Computed values

compound  case  theory  remark  net growth per cycle of molybdenum at a deposition temperature of 300 °C [atoms/nm²]  net growth per cycle of molybdenum at a deposition temperature of 400 °C [atoms/nm²]
MoO$_{2}$(acac)2/N$_{2}$H$_{4}$ thermal ALD process for Mo on Mo(110)  doses: 10 Pa for 2 s then 100 Pa for 10 s, with 5 s purges, acac: acetylacetonate  a mean-field microkinetic model on RPBE//rev-vdW-DF2 (worse than guessing on published processes)  this model missed its lab check; the model has no sink for the precursor's carbon, so any that stays limits growth; saturation is unsure, as dense layers rebuild the surface; no growth of Mo, with solid Mo2C favoured; that may be false, as this functional puts deposition too far uphill  0.00  0.00